Simulation summary

Q: What does PBE give for In2Mn3Re3C2 (space group P4mm) (remark: not the ground state)?
A: The electronic DOS in a window of about ±0.2 eV centered on the Fermi energy is 0.938 states/eV per atom, the spin polarization around the Fermi energy is -5.15 % and the maximum atom-resolved spin moment is 2.401 μ_B.

Task: estimate the PBEsol result for Al2CuPt (space group P21) (under +2.4% shear between [100] and [010]).
Answer: mean NN distance 2.527 Å, minimum distance from Cu to its nearest neighbors 2.514 Å and maximum first-shell Cu–neighbour separation r_max 3.077 Å

Q: What does PBEsol give for H2CdGeO4 (space group Pm) ((001) biaxial strain, ε = -3%)?
A: The directional harmonic mean hole mass ⟨1/mh*⟩⁻¹ is 1.512 m_0, the strain energy is 12.81 meV per atom and the mean in-plane stress (negative in compression) is -7.607 GPa.

Q: What does r2SCAN give for ruthenium aluminide (RuAl) (space group P213)?
A: The electronic DOS in a window of about ±0.2 eV centered on the Fermi energy is 0.701 states/eV per atom.

Q: What does PBEsol give for AlV2O4 (space group I41/amd) ((001) biaxial strain, ε = -1.5%)?
A: The maximum atom-resolved spin moment is 1.909 μ_B.

Q: What does PBEsol give for VMoN2 (space group P4/mmm) (at a pressure of 2.5 GPa)?
A: The a is 2.966 Å, the c is 4.174 Å, the ρ is 7.912 g/cm³ and the mean NN distance is 2.087 Å.

Q: What does PBE give for a sheet of W2SSe3 (biaxially strained in plane by +0.5%)?
A: The strain energy is 0.623 meV per atom and the mean normal membrane stress (tension positive) is 0.738 N/m.

Q: What does optB88-vdW give for Zr2SSe3 (space group P-3m1) (P-3m1 configuration, 25% heteroatomic pairs) (remark: doubtful: the gap is so narrow that the bands may be inverted)?
A: The average electron effective mass is 0.49 m_0.